{"formula": "c-BN", "case": "magnesium-hydrogen pair (Mg_B–H_i), charge -2, Cs symmetry, local vibrational mode: the highest of 3, mainly a stretch of B-H", "xc": "PBEsol at r2SCAN's lattice", "remark": "rough, as the stretch pulls hard on its neighbours", "harmonic frequency [cm^-1]": 2615}
{"formula": "ordered Hf0.5Zr0.5O2", "sg": "Pc, No. 7", "case": "silicon-vacancy pair (SiHf–VO), polar orthorhombic phase, Hf and Zr in alternate (001) planes, charge +1, spin 1/2, on the O site with 2 Hf and 2 Zr at a mean 2.19 Å, about C1 symmetry, nucleus: Hf with 6 O at 2.02 to 2.28 Å, with the most spin", "xc": "DD-PBE0 on HSE06 geometries", "remark": "hardly checked against measurements for such a metal; this charge is never the stable one; the isotropic part lacks core polarization", "¹⁷⁷Hf Fermi contact hyperfine interaction [MHz]": 130, "¹⁷⁷Hf anisotropic hyperfine parameter b (A∥ = a + 2b) [MHz]": 10.9}
{"formula": "(0001) face of wurtzite-structure ZnO after hydroxylation, carrying 5.6 OH bridges per nm²", "case": "Sn atom (in C2H7OSn; bonded to O and 2 C, and to O of the surface) of the adsorbed product of the step O-SnMe3* + H2O → O-SnMe2(OH)* + CH4 (earlier: SnMe4 binds at O-H and loses Me as CH4), 0.92 nm⁻² coverage", "xc": "r2SCAN ΔSCF on r2SCAN+rVV10 geometries", "remark": "its lab check passed, but had no case like this; the slab has an unscreened polarization field; the slab's own field lowers the top's lines by roughly 0.2 eV against the substrate's; its calibration, in a metal, may not carry over; the product may have lower forms", "Sn 3d5/2 core-level binding energy (CLBE, from the surface's pre-adsorption vacuum level, aligned to one measured peak) [eV]": 489.95}
{"formula": "wet-etch step cleaving the Si-H bond of SiH2(CH3)-H (cluster model of H-rich SiC or SiCO) with OH⁻ in water", "case": "3 additional explicit H₂O, etchant at 1 mol L⁻¹, alternative pathway (associative) rather than the lowest found", "xc": "DLPNO-CCSD(T)/CBS//B3LYP-D4 plus ωB97M-V/SMD solvation", "remark": "this method missed its lab check", "Gibbs energy of activation at 25 °C taken as the largest increase from the reactants or any preceding minimum [kJ mol⁻¹]": 89.8}
{"formula": "(10-10) LaCl3", "case": "reaction La(PEt3)* + 3 Cl* → La vacancy + LaCl3(PEt3)(g) at a top La atom (originally bonded to 8 Cl), simulation cell with a 1.96 nm² cross-section parallel to the surface", "xc": "RPBE//r2SCAN+rVV10", "remark": "not checked against measurements", "E_des of the etch product [eV]": 1.54}
{"formula": "bare, distorted (100) surface of cubic TaN", "case": "C atom (bonded to 2 H, C and Al) of intact adsorbed AlEt3, 0.65 nm⁻² coverage", "xc": "r2SCAN ΔSCF on r2SCAN+rVV10 geometries", "remark": "its lab check passed, but had no case like this; the thin slab distorts; the surface is metastable, as it has a lower form; the slab is probably too thin, so it may be 0.4 eV off; the hole is probably overscreened in this small cell", "binding energy of the C 1s photoemission line (zero at the Fermi level, calibrated using one measured line) [eV]": 284.53}
{"formula": "CHCHCHCC(a) → CHCHCC(a) + CH(a) at the Al-terminated Ni2Al3(10-11) surface", "xc": "optB88-vdW//rev-vdW-DF2", "remark": "the same calculation in rev-vdW-DF2 missed its lab check", "E_TS − E_IS, with the adsorbed reactant as initial state [eV]": 1.56}
{"formula": "elementary step AlClI* → AlI* + Cl* on the Al/Cu-terminated θ-CuAl2(101) surface", "xc": "r2SCAN+rVV10//rev-vdW-DF2", "remark": "the same calculation in rev-vdW-DF2 missed its lab check; the surface itself rearranges", "E_TS − E_IS, with the adsorbed reactant as initial state [eV]": 0.36}
{"formula": "amorphous oxide with a metal composition of In:Ga:Zn = 3:2:1", "case": "O atom (bonded to 1 Ga and 2 Zn; 3.32 Å from the defect) at an O vacancy (charge 0; the missing O was bonded to 2 In, 1 Ga and 1 Zn; nearest metals Ga at 1.5 Å, In at 2.1 Å, In at 2.6 Å, Zn at 2.9 Å and Zn at 3.0 Å)", "xc": "r2SCAN meta-GGA", "remark": "not checked against measurements; a learned potential made the glass; with the core hole its sign may differ", "O 1s binding energy shift in the initial-state approximation, relative to the O mean in the pristine film [eV]": -0.55, "initial-state chemical shift of the O 1s XPS binding energy from the same atom's defect-free value [eV]": -0.13}
{"formula": "(111)-oriented polar orthorhombic HfO2 (space group Pca2_1) between short-circuited (0001)-oriented ruthenium electrodes", "case": "6 cation planes thick, hcp Ru strained to fit the film, abrupt single-domain model, polarization counted from cubic fluorite, with 1/2 O added and 1/2 H added for each outermost cation at its top interface, polarized toward the top interface", "xc": "RPBE on r2SCAN+rVV10 geometries", "remark": "not checked against measurements", "ΔΦ_Bn (top interface, vs. stoichiometric interface) [eV]": 0.06}
{"formula": "tetragonal ZrSiO4", "sg": "I41/amd, No. 141", "case": "nitrogen substitutional on oxygen (NO), charge +3, spin 1, about C1 symmetry, nucleus: Zr with 8 O at 2.02 to 2.71 Å, 3.68 Å from the atom with the most spin", "xc": "r2SCAN on HSE06 geometries", "remark": "this charge is never the stable one; a lower, rearranged state exists; the isotropic part lacks core polarization; in a test radical the isotropic part was over 25% off the all-electron value", "⁹¹Zr anisotropic hyperfine coupling constant b (A∥ = a + 2b) [MHz]": -0.62}
{"formula": "tetragonal Ru2Al3", "sg": "I4/mmm, No. 139", "case": "manganese substitutional on ruthenium (MnRu)", "xc": "PBEsol on r2SCAN geometries", "remark": "not checked against measurements", "solution energy of Mn relative to bulk Mn and bulk Ru [eV]": 1.15}
{"formula": "reaction Co(tmeda)Cl2* → Co(CH3N(CH3)CH2CHN(CH3)CH3)Cl2* + H* on Si-terminated CoSi2(111) precovered with 8.1 Cl per nm²", "case": "1.49 nm² cell, tmeda: tetramethylethylenediamine", "xc": "RPBE//rev-vdW-DF2", "remark": "the surface itself rearranges; the barrier may be far too high, as the path may not begin at the reactant's lowest pose", "E_TS − E_IS, with the adsorbed reactant as initial state [eV]": 3.33}
{"formula": "Ga-Zn-O in the amorphous phase (Ga:Zn at. ratio 1:1)", "case": "Ga atom (bonded to 4 O; 3.00 Å from the defect) at interstitial H (charge -1; as a hydroxyl; nearest metals Ga at 2.3 Å, Zn at 2.4 Å, Zn at 2.6 Å, Zn at 2.7 Å and Zn at 2.9 Å)", "xc": "LAK on r2SCAN geometries", "remark": "such values missed their lab check; a learned potential made the glass; metals trap two of the electrons", "⁷¹Ga quadrupolar coupling constant C_Q [MHz]": -19.1}
{"formula": "gas-phase dissociation MnCp(CO)2(PH3)⁻ (in loosely held pieces) → Mn(CO)2(PH3) + Cp⁻", "xc": "ωB97M-V//ωB97X-D3(BJ)", "remark": "not checked against measurements; the double hybrid and the other functionals disagree", "dissociation energy (T = 0 K) [eV]": 2.67}
{"formula": "dissociation step [Pb(CH2N5)(H2O)4]⁺ = [Pb(CH2N5)(OH)(H2O)3] + H⁺ (aqueous)", "case": "ligand, in any protonation state: 5-aminotetrazolate", "xc": "DLPNO-CCSD(T)/CBS//B3LYP-D4 plus ωB97M-V/SMD solvation with no outer waters and a literature proton hydration energy", "remark": "the same calculation in ωB97M-V/SMD missed its lab check; the method's mean absolute error on like measurements is 4.4 log units", "acid dissociation constant (pKa) at 25 °C": 8.7}